- monoclinic Ba2Sn3PbTe6 [Cm, no. 8]: DFT (PBEsol) volume 35 Å3/atom
- IrNi4 [I4/m]: HSE06 hybrid DFT (remark: doubtful: it includes the strain energy of another functional's geometry) enthalpy of formation 0.0 eV per atom
- orthorhombic LaYO3 [Pnma]: HSE06 hybrid DFT enthalpy of formation -3.6 eV per atom
- tetragonal PtAl2In2Ga [P-4m2, no. 115]: r2SCAN+SOC average DOS within approximately ±0.4 eV of the Fermi level 0.274 states/eV per atom, mixing energy relative to PtAl4Ga and PtIn4Ga in the P4/mmm structure 73.25 meV/atom
- tetragonal Mg3Sc2Au2Zn [P-4m2, no. 115], neutral antisite gold on the scandium sublattice, cell size N_atoms = 32: HSE06 hybrid DFT average DOS within approximately ±0.4 eV of the Fermi level 0.397 states/eV per atom
- Cd7ZnS5Se3 [P3m1], neutral Cd vacancy (site 3 of 7), 48-atom cell, from the pure elements: r2SCAN meta-GGA defect formation energy 4.5 eV
- rhombohedral SrY2Al9 [R-3m, no. 166], substitutional zirconium impurity at the strontium site, substituted fraction x = 1/4: HSE06 hybrid DFT substitution energy 0.6 eV
- rhombohedral Sc8As3Te3Se [R-3m, no. 166], neutral tellurium self-interstitial, cell size N_atoms = 30: r2SCAN meta-GGA average DOS within approximately ±0.4 eV of the Fermi level 0.486 states/eV per atom
- ScAuAgGa [F-43m]: DFT (PBEsol) elastic constant C44 48.02 GPa, νH 0.422
- Mg3La3Pt2Pd [P-62m], (10-10) surface, 19.8 Å film: r2SCAN+SOC WF 2.6 eV
- monoclinic Hf2ZrVMn2Si4 [Cm, no. 8]: r2SCAN meta-GGA calculated density 7.876 g cm⁻³, average nearest-neighbor distance 2.429 Å, a-axis lattice constant 9.559 Å, unit-cell edge length b 3.908 Å, cell length c 9.284 Å, angle between the a and c axes of the conventional cell 118.7 °
- orthorhombic NbAu [Cmme, no. 67], substitutional molybdenum impurity at the niobium site, substituted fraction x = 1/16: r2SCAN meta-GGA substitution energy 0.5 eV
- monoclinic Sc4OsCl4 [C2/c, no. 15]: MACE-MPA-0 (machine-learned potential) enthalpy of formation -1.6 eV per atom
- CuCoS2, (11-20) film, about 12 Å thick (on the ordered crystal's own axes), with Zn for the outermost Co: DFT (PBEsol) average DOS within approximately ±0.2 eV of the Fermi level 0.489 states/eV per atom
- trigonal RbMoTeO6 [P312, no. 149]: PET-MAD-S 1.6 (machine-learned potential) lowest zone-center optical phonon frequency (negative if imaginary) 70.06 cm-1
- monoclinic Al3In3Ga2P2As6 [Cm, no. 8]: PET-MAD-S 1.6+D3(BJ) (machine-learned potential) polycrystalline longitudinal sound velocity 4.924 km s⁻¹, polycrystalline shear wave velocity 2.743 km s⁻¹, elastic Debye temperature θD 315.9 K
- orthorhombic GaAl3P4 [Pmm2, no. 25], neutral antisite aluminum on the gallium sublattice, -0.75% biaxial strain in the (100) plane (cubic {110}), 32-atom supercell: r2SCAN meta-GGA optical absorption threshold at 10 per micron 3.704 eV, optical reflectivity at a wavelength of 589 nm 25.73 %, refractive index n (λ = 589 nm) 3.059, 589 nm extinction coefficient 0.002, refractive index n (λ = 193 nm) 1.697, 193 nm extinction coefficient 3.258
- ScRuGa5 [P4/mmm], Lu substituting for Sc, 1 in 4: DFT (PBEsol) average DOS within approximately ±0.4 eV of the Fermi level 0.362 states/eV per atom
- (001) tetragonal Zr8Bi surface [I4/mmm, no. 139], 4.2 Å thick: SOGGA (remark: doubtful: it includes the strain energy of another functional's geometry) surface energy γ 1.6 J/m²
- (010) monoclinic Ge5S2SeTe2 surface [Cm, no. 8], 5.9 Å thick: HSE06 hybrid DFT E_vac − E_VBM 5.0 eV
- (110) tetragonal Ni5Cu surface [P4/mmm, no. 123], 5.2 Å thick: r2SCAN meta-GGA average nearest-neighbor distance 2.421 Å, film thickness t from the outermost nuclear positions 3.507 Å, shortest interatomic distance d_min 2.405 Å
- monoclinic AgZn4 [C2/m, no. 12]: r2SCAN meta-GGA a-axis lattice constant 9.083 Å, unit-cell edge length b 2.793 Å, cell length c 6.669 Å, calculated density 8.325 g cm⁻³, average nearest-neighbor distance 2.688 Å, angle between the a and c axes of the conventional cell 119.4 °
- ZrNbN [P4/nmm], (100) surface, 6.6 Å film: HSE06 hybrid DFT WF 3.1 eV
- hexagonal Hf5MoN6 [P-6m2, no. 187], neutral nitrogen vacancy (site 2 of 3), cell size N_atoms = 48: r2SCAN meta-GGA average DOS within approximately ±0.4 eV of the Fermi level 0.395 states/eV per atom
- tetragonal Hf5MnFe4 [P4/mmm, no. 123]: PBEsol+DMFT maximum PM-phase persistent d-shell moment 0.641 μ_B, largest instantaneous d-electron local moment 1.965 μ_B, mass enhancement m*/m 1.509
- triclinic RbGaF3 [P-1, no. 2]: r2SCAN meta-GGA (remark: doubtful) unit-cell edge length b 6.668 Å, average nearest-neighbor distance 2.024 Å, shortest interatomic distance d_min 1.823 Å
- monoclinic MgZnSe2 [Cm, no. 8], neutral antisite magnesium on the zinc sublattice (site 3 of 3), 24-atom simulation cell, with respect to the elemental phases: MACE-MPA-0+D3(BJ) (machine-learned potential) defect formation energy -1.1 eV
- cubic In3Se4 [P-43m, no. 215]: SevenNet-l3i5 (machine-learned potential) bulk modulus K 19 GPa
- cubic Mn11Si5 [Pm-3m, no. 221], neutral manganese vacancy (next to 8 Mn), cell size N_atoms = 32: DFT (PBEsol) average DOS within approximately ±0.4 eV of the Fermi level 0.995 states/eV per atom, spin polarization P close to the Fermi level 6.80 %, total magnetic moment per cell 21.54 μ_B, largest local spin magnetic moment μ_spin 2.070 μ_B
- monoclinic AuAg3 [C2/m, no. 12]: r2SCAN+D3(BJ) enthalpy of formation 0.0 eV per atom
- hexagonal MoMnGaC [P6_3mc, no. 186]: PBEsol+DMFT maximum PM-phase persistent d-shell moment 1.717 μ_B, largest instantaneous d-electron local moment 2.491 μ_B
- orthorhombic InGaAl2Sb4 [Amm2, no. 38], substitutional germanium impurity at the gallium site (site 2 of 2), substituted fraction x = 1/4: r2SCAN meta-GGA (remark: doubtful) substitution energy 1.2 eV